Calculated properties

gaseous Zr(OiPr)4, name: tetraisopropoxozirconium
functional: G0W0@ωB97X-D3(BJ)//ωB97X-D3(BJ)
remark: not checked against measurements
binding energy of occupied level 13, counted from the highest, with levels of like energy grouped: 19.0 eV
binding energy of occupied level 14, counted from the highest, with levels of like energy grouped: 22.3 eV
binding energy of occupied level 15, counted from the highest, with levels of like energy grouped: 24.1 eV
binding energy of occupied level 16, counted from the highest, with levels of like energy grouped: 29.5 eV
binding energy of occupied level 17, counted from the highest, with levels of like energy grouped: 37.0 eV

gaseous SnF2(NH2), name: amidodifluorotin
functional: G0W0@ωB97X-D3(BJ)//ωB97X-D3(BJ)
remark: not checked against measurements
binding energy of occupied level 13, counted from the highest, with levels of like energy grouped: 17.7 eV
binding energy of occupied level 14, counted from the highest, with levels of like energy grouped: 27.0 eV
binding energy of occupied level 15, counted from the highest, with levels of like energy grouped: 27.6 eV
binding energy of occupied level 16, counted from the highest, with levels of like energy grouped: 35.1 eV

gaseous Cr(C6H6)(CO)2, name: (benzene)dicarbonylchromium
functional: G0W0@ωB97X-D3(BJ)//ωB97X-D3(BJ)
remark: not checked against measurements; a ground state's spin is unsure
binding energy of occupied level 13, counted from the highest, with levels of like energy grouped: 15.0 eV
binding energy of occupied level 14, counted from the highest, with levels of like energy grouped: 15.3 eV
binding energy of occupied level 15, counted from the highest, with levels of like energy grouped: 15.4 eV
binding energy of occupied level 16, counted from the highest, with levels of like energy grouped: 16.4 eV
binding energy of occupied level 17, counted from the highest, with levels of like energy grouped: 18.0 eV
binding energy of occupied level 18, counted from the highest, with levels of like energy grouped: 18.1 eV

gaseous W(CO)5(py), name: pentacarbonyl(pyridine)tungsten
functional: G0W0@ωB97X-D3(BJ)//ωB97X-D3(BJ)
remark: not checked against measurements
binding energy of occupied level 13, counted from the highest, with levels of like energy grouped: 15.0 eV
binding energy of occupied level 14, counted from the highest, with levels of like energy grouped: 15.2 eV
binding energy of occupied level 15, counted from the highest, with levels of like energy grouped: 15.3 eV
binding energy of occupied level 16, counted from the highest, with levels of like energy grouped: 15.8 eV
binding energy of occupied level 17, counted from the highest, with levels of like energy grouped: 16.0 eV
binding energy of occupied level 18, counted from the highest, with levels of like energy grouped: 17.1 eV

gaseous Ru(EtCp)(CO)2, name: dicarbonyl(ethylcyclopentadienyl)ruthenium
functional: G0W0@ωB97X-D3(BJ)//ωB97X-D3(BJ)
remark: not checked against measurements
binding energy of occupied level 13, counted from the highest, with levels of like energy grouped: 13.9 eV
binding energy of occupied level 14, counted from the highest, with levels of like energy grouped: 14.2 eV
binding energy of occupied level 15, counted from the highest, with levels of like energy grouped: 14.8 eV
binding energy of occupied level 16, counted from the highest, with levels of like energy grouped: 15.0 eV
binding energy of occupied level 17, counted from the highest, with levels of like energy grouped: 15.1 eV
binding energy of occupied level 18, counted from the highest, with levels of like energy grouped: 15.3 eV

gaseous iPrCp, name: isopropylcyclopentadienyl radical
functional: G0W0@ωB97X-D3(BJ)//ωB97X-D3(BJ)
remark: not checked against measurements
binding energy of occupied level 13, counted from the highest, with levels of like energy grouped: 14.7 eV
binding energy of occupied level 14, counted from the highest, with levels of like energy grouped: 15.6 eV
binding energy of occupied level 15, counted from the highest, with levels of like energy grouped: 16.8 eV
binding energy of occupied level 16, counted from the highest, with levels of like energy grouped: 17.4 eV
binding energy of occupied level 17, counted from the highest, with levels of like energy grouped: 17.9 eV
binding energy of occupied level 18, counted from the highest, with levels of like energy grouped: 19.6 eV

gaseous HfI(NMe2)2, name: bis(dimethylamido)iodohafnium
functional: G0W0@ωB97X-D3(BJ)//ωB97X-D3(BJ)
remark: not checked against measurements
binding energy of occupied level 13, counted from the highest, with levels of like energy grouped: 16.2 eV
binding energy of occupied level 14, counted from the highest, with levels of like energy grouped: 20.1 eV
binding energy of occupied level 15, counted from the highest, with levels of like energy grouped: 20.2 eV
binding energy of occupied level 16, counted from the highest, with levels of like energy grouped: 23.1 eV
binding energy of occupied level 17, counted from the highest, with levels of like energy grouped: 27.3 eV
binding energy of occupied level 18, counted from the highest, with levels of like energy grouped: 39.1 eV

gaseous SiCl3(dmae), name: trichloro(2-dimethylaminoethoxy)silane
functional: G0W0@ωB97X-D3(BJ)//ωB97X-D3(BJ)
binding energy of occupied level 13, counted from the highest, with levels of like energy grouped: 14.4 eV
binding energy of occupied level 14, counted from the highest, with levels of like energy grouped: 15.0 eV
binding energy of occupied level 15, counted from the highest, with levels of like energy grouped: 15.5 eV
binding energy of occupied level 16, counted from the highest, with levels of like energy grouped: 15.9 eV
binding energy of occupied level 17, counted from the highest, with levels of like energy grouped: 16.2 eV
binding energy of occupied level 18, counted from the highest, with levels of like energy grouped: 16.8 eV

gaseous IrF2Cl2, name: dichlorodifluoroiridium
functional: G0W0@ωB97X-D3(BJ)//ωB97X-D3(BJ)
remark: not checked against measurements
binding energy of occupied level 13, counted from the highest, with levels of like energy grouped: 15.2 eV
binding energy of occupied level 14, counted from the highest, with levels of like energy grouped: 15.3 eV
binding energy of occupied level 15, counted from the highest, with levels of like energy grouped: 15.8 eV
binding energy of occupied level 16, counted from the highest, with levels of like energy grouped: 15.8 eV
binding energy of occupied level 17, counted from the highest, with levels of like energy grouped: 16.0 eV
binding energy of occupied level 18, counted from the highest, with levels of like energy grouped: 16.5 eV

gaseous HfCl2(NEt2), name: dichloro(diethylamido)hafnium
functional: G0W0@ωB97X-D3(BJ)//ωB97X-D3(BJ)
remark: not checked against measurements
binding energy of occupied level 13, counted from the highest, with levels of like energy grouped: 14.8 eV
binding energy of occupied level 14, counted from the highest, with levels of like energy grouped: 16.1 eV
binding energy of occupied level 15, counted from the highest, with levels of like energy grouped: 16.5 eV
binding energy of occupied level 16, counted from the highest, with levels of like energy grouped: 19.4 eV
binding energy of occupied level 17, counted from the highest, with levels of like energy grouped: 21.1 eV
binding energy of occupied level 18, counted from the highest, with levels of like energy grouped: 23.2 eV

gaseous Hdmae, name: 2-dimethylaminoethanol
functional: G0W0@ωB97X-D3(BJ)//ωB97X-D3(BJ)
binding energy of occupied level 13, counted from the highest, with levels of like energy grouped: 19.5 eV

gaseous AcOEt, name: ethyl acetate
functional: G0W0@ωB97X-D3(BJ)//ωB97X-D3(BJ)
binding energy of occupied level 13, counted from the highest, with levels of like energy grouped: 19.1 eV

gaseous FeCp(NH2), name: amido(cyclopentadienyl)iron
functional: G0W0@ωB97X-D3(BJ)//ωB97X-D3(BJ)
remark: not checked against measurements
binding energy of occupied level 13, counted from the highest, with levels of like energy grouped: 12.3 eV
binding energy of occupied level 14, counted from the highest, with levels of like energy grouped: 13.0 eV
binding energy of occupied level 15, counted from the highest, with levels of like energy grouped: 13.2 eV
binding energy of occupied level 16, counted from the highest, with levels of like energy grouped: 13.2 eV
binding energy of occupied level 17, counted from the highest, with levels of like energy grouped: 13.7 eV
binding energy of occupied level 18, counted from the highest, with levels of like energy grouped: 13.8 eV

gaseous Ta(NtBu)(NMe2)3, name: (tert-butylimido)tris(dimethylamido)tantalum
functional: G0W0@ωB97X-D3(BJ)//ωB97X-D3(BJ)
remark: not checked against measurements
binding energy of occupied level 13, counted from the highest, with levels of like energy grouped: 14.9 eV
binding energy of occupied level 14, counted from the highest, with levels of like energy grouped: 15.1 eV
binding energy of occupied level 15, counted from the highest, with levels of like energy grouped: 15.3 eV
binding energy of occupied level 16, counted from the highest, with levels of like energy grouped: 16.0 eV
binding energy of occupied level 17, counted from the highest, with levels of like energy grouped: 17.2 eV
binding energy of occupied level 18, counted from the highest, with levels of like energy grouped: 19.7 eV

gaseous SiF2(OEt), name: ethoxodifluorosilicon
functional: G0W0@ωB97X-D3(BJ)//ωB97X-D3(BJ)
remark: not checked against measurements
binding energy of occupied level 13, counted from the highest, with levels of like energy grouped: 17.1 eV
binding energy of occupied level 14, counted from the highest, with levels of like energy grouped: 17.6 eV
binding energy of occupied level 15, counted from the highest, with levels of like energy grouped: 17.7 eV
binding energy of occupied level 16, counted from the highest, with levels of like energy grouped: 17.8 eV
binding energy of occupied level 17, counted from the highest, with levels of like energy grouped: 19.4 eV
binding energy of occupied level 18, counted from the highest, with levels of like energy grouped: 21.3 eV